crystal & system & functional & remark & initial-state part of the O 1s shift (relative to the substrate's own line) [eV] \\
\hline
hydroxylated hexagonal La2O3(0001), with 10.0 OH per nm² & surface O atom (bonded to 3 La, and to Si of the adsorbate; 0.1 Å below the adsorbate-free surface's top heavy atom) beside reacted SiH2I2 (split into H2ISi (on O) and I (on La)), coverage 0.83 per nm² & r2SCAN ΔSCF on r2SCAN+rVV10 geometries & its lab check passed, but had no case like this; one of several forms of this termination; the surface is metastable, as it has a lower form; the substrate's O line converged slowly; other products may be lower & 0.93 \\